First-principles data

r²SCAN+rVV10 run on ordered Hg0.25Cd0.75Se (P-4m2), temperature: 300 finished: four-phonon contribution to the total scattering rate of heat-carrying phonons at room temperature (dispersion-corrected r2SCAN) = 35 %, mean free path above which phonons carry half of the heat at room temperature (Boltzmann transport, r²SCAN) = 7.2 nm